Calculated properties

a free-standing (111) film of 5 cation layers cut from polar orthorhombic (Pca21) Hf0.5Zr0.5O2 (polar axis c, Hf and Zr in alternate planes, with 1 × (O added as a peroxide) on each face per 45 Å² cell) was studied in r²SCAN+rVV10 (remark: not checked against measurements; includes the effect of the field from its faces' net charge), where its excess stress per surface in the direction of the 7.14 Å cell edge (positive values tensile) equals 3.62 N/m, its excess in-plane normal force per unit width per face perpendicular to the 7.14 Å cell edge (positive in tension) equals 3.88 N/m and its excess shear stress abs(σ_12) per slab surface (axis 1 along the 7.14 Å lattice vector) equals 0.54 N/m.